First-principles data

| formula | case | theory | remark | Rice-Wang change in the work of separation per solute atom (negative if embrittling) (solute at its most stable site on either fracture surface) [eV] |
|---|---|---|---|---|
| Ni at the Σ9 (114)[1-10] symmetric tilt grain boundary in bcc Mo | one solute atom per 0.84 nm² | RPBE | only its sign in r2SCAN was checked against measurements | -0.15 |